- rhombohedral LaAlO$_{3}$ [R$\bar{3}$c, #167], substitutional Cd on the Al site (CdAl), 1 out of 8: PBEsol ΔE$_{sub}$ 8.58 eV
- HfSn$_{3}$S$_{2}$Se$_{6}$ [P3m1, #156], substitutional P on the Se site (PSe) (site 3 of 6), 1 out of 18: vdW-DF-C09 (remark: doubtful: it includes the strain energy of another functional's geometry) ΔE$_{sub}$ 1.94 eV
- InGaS$_{3}$ [R32, #155], substitutional Sn on the In site (SnIn), 1 out of 6: r²SCAN (remark: doubtful: it includes the strain energy of another functional's geometry) ΔE$_{sub}$ 1.28 eV
- orthorhombic PtSi, substitutional Co on the Pt site (CoPt), 1 out of 16: PBE ΔE$_{sub}$ 0.11 eV
- LaAl$_{2}$Ge$_{2}$ [P$\bar{3}$m1, #164], substitutional Si on the Ge site (SiGe), 1 out of 12: optB86b-vdW (remark: doubtful: it includes the strain energy of another functional's geometry) ΔE$_{sub}$ 0.16 eV
- Sc$_{4}$Ir$_{7}$Si$_{6}$ [Im$\bar{3}$m, #229], substitutional Hf on the Sc site (HfSc), 1 out of 8: optB88-vdW (remark: doubtful: it includes the strain energy of another functional's geometry) ΔE$_{sub}$ 0.15 eV
- KO [P$\bar{6}$2m, #189], substitutional N on the O site (NO) (site 1 of 2), 1 out of 18: SevenNet-0 (machine-learned potential) ΔE$_{sub}$ 2.52 eV
- CSi$_{3}$ [P$\bar{4}$m2, #115], substitutional Al on the Si site (AlSi) (next to 2 C), 1 out of 24: PET-OMat-S (machine-learned potential) ΔE$_{sub}$ -0.29 eV